Q: What does B2GP-PLYP-D3(BJ)//ωB97X-D3(BJ) give for the gas-phase dissociative electron attachment e⁻ + CuCl(CNMe) → CuCl⁻ + CNMe (CNMe: methyl isocyanide) (remark: not checked against measurements)?
A: The thermochemical threshold energy at 0 K is 1.10 eV.

Task: estimate the CCSD(T)//ωB97X-D3(BJ) result for the gas-phase dissociative electron attachment e⁻ + Ga(OH)3 → Ga(OH)2⁻ + OH (remark: not checked against measurements).
Answer: thermochemical threshold energy at 0 K 2.35 eV

Task: estimate the PBE0-D3(BJ)//ωB97X-D3(BJ) result for the gas-phase dissociative electron attachment e⁻ + SiH3(CH2Ph) → SiH3⁻ + CH2Ph (remark: not checked against measurements).
Answer: thermochemical threshold energy at 0 K 1.73 eV

Task: estimate the r2SCAN-D4//ωB97X-D3(BJ) result for the appearance of P⁺ from gas-phase PO under electron impact (co-products: O + 2 e⁻) (remark: not checked against measurements).
Answer: thermochemical threshold energy at 0 K 16.70 eV

Task: estimate the CCSD(T)//ωB97X-D3(BJ) result for the gas-phase dissociative electron attachment e⁻ + RuO2I2 → RuO2I + I⁻ (remark: not checked against measurements; some of this molecule's thresholds have a large triples correction).
Answer: thermochemical threshold energy at 0 K -1.37 eV

Q: What does r2SCAN-D4//ωB97X-D3(BJ) give for electron ionization of gaseous SiOCl(OH) with neutral loss of SiOCl to leave OH⁺ and 2 free electrons (remark: not checked against measurements)?
A: The thermochemical threshold energy at 0 K is 18.02 eV.

Q: What does B2GP-PLYP-D3(BJ)//ωB97X-D3(BJ) give for the gas-phase dissociative ionization e⁻ + Hdmpd → (CH3)2CCHCCH2 + CH3⁺ + 2 e⁻ (parent molecule: 2,4-dimethyl-1,3-pentadiene) (remark: this method's mean absolute error is over its lab check's limit)?
A: The thermochemical threshold energy at 0 K is 13.43 eV.

Task: estimate the B2GP-PLYP-D3(BJ)//ωB97X-D3(BJ) result for dissociative electron attachment to gas-phase MnOF2 yielding MnOF⁻ + F (remark: not checked against measurements; the double hybrid and the other functionals disagree; spin-contaminated).
Answer: thermochemical threshold energy at 0 K 0.91 eV